First-principles data

Within r2SCAN+rVV10, boron phosphide (111)A (F-43m) on top of 4H silicon carbide (0001)B, lattice match 2 is found to have a work of separation of 5.72 J/m², a shortest distance across of 1.69 Å and an interface dipole of 0.449 eV.

Within r2SCAN+rVV10, Fm-3m CsF(100) on Imma Zn2SnO4(001) [spinel (100)] is found to have a work of separation of 1.08 J/m² and a shortest distance across of 2.00 Å.

Pm-3m KZnF3(100) on P-3m1 Ba3MgNb2O9(01-11) was studied in r2SCAN+rVV10, where its work of separation equals 2.20 J/m², its shortest distance across equals 1.90 Å and its interface dipole equals 2.01 eV.

yttrium oxyorthogermanate (20-1) (C2/c) on top of Y6WO12(10-11) (R-3) was studied in r2SCAN+rVV10, where its work of separation equals 1.82 J/m², its shortest distance across equals 2.16 Å and its interface dipole equals 2.00 eV.

SrSn(010) (Cmcm) on top of magnesium oxide (100) (Fm-3m) was studied in r2SCAN+rVV10 (remark: this method failed a lab check: work of separation), where its work of separation equals 0.465 J/m².

Within r2SCAN+rVV10, Co2AlSi2(11-20) (P-3m1) on top of calcium oxide (100) (Fm-3m) (remark: this method failed a lab check: work of separation) is found to have a work of separation of 0.975 J/m².

tantalum nitride (11-20) (P-6m2) on top of Ta5Ge3(101) (I4/mcm) was studied in r2SCAN+rVV10, where its work of separation equals 4.53 J/m², its shortest distance across equals 1.98 Å and its contact potential equals 0.800 eV.

Within r2SCAN+rVV10, beryllium telluride (100) (F-43m) on top of zinc telluride (110) (F-43m) is found to have a work of separation of 0.300 J/m², a shortest distance across of 2.37 Å and an interface dipole of 1.02 eV.

Within r2SCAN+rVV10, Pm-3m KMgF3(100) on I4/mmm BaO2(001) is found to have a work of separation of 1.00 J/m², a shortest distance across of 2.08 Å and an interface dipole of 0.487 eV.

Pm-3m KMgF3(100) on Fm-3m BaTe(100) was studied in r2SCAN+rVV10, where its work of separation equals 0.407 J/m², its shortest distance across equals 2.85 Å and its interface dipole equals -0.530 eV.

Within r2SCAN+rVV10, Cmc21 HfGeTe4(010) on Fddd Sc2Se3(001) is found to have a work of separation of 0.376 J/m², a shortest distance across of 3.06 Å and an interface dipole of -0.402 eV.

rubidium bromide (100) (Fm-3m) on top of Ca2ZnN2(001) (I4/mmm) was studied in r2SCAN+rVV10, where its work of separation equals 0.286 J/m², its shortest distance across equals 3.22 Å and its interface dipole equals -0.301 eV.

Within r2SCAN+rVV10, barium zirconate (110) (Pm-3m) on top of cadmium sulfide (110) (F-43m) is found to have a work of separation of 1.16 J/m², a shortest distance across of 2.39 Å and an interface dipole of -0.830 eV.

lithium chloride (100) (Fm-3m) on top of Zn3Mo2O9(10-2) (P2_1/m) was studied in r2SCAN+rVV10, where its work of separation equals 0.416 J/m², its shortest distance across equals 2.00 Å and its interface dipole equals -0.581 eV.

NbGa3(001) (I4/mmm) on top of calcium oxide (100) (Fm-3m) was studied in r2SCAN+rVV10 (remark: this method failed a lab check: work of separation), where its work of separation equals 0.696 J/m².

the nickel monoaluminide (110)–zirconia(−111) (baddeleyite type) interface was studied in r2SCAN+rVV10 (remark: this method failed a lab check: a work of adhesion's change between two substrates), where its work of separation equals 1.02 J/m², its work of adhesion (at most twice the metal's surface energy) equals 1.02 J/m² and its contact angle equals 119 degrees.